With DFT (PBEsol), we obtain for tetragonal Al5Ir (P4/mmm) a near-Fermi-level density of states (DOS, window half-width ≈ 0.4 eV) of 0.346 states/eV per atom.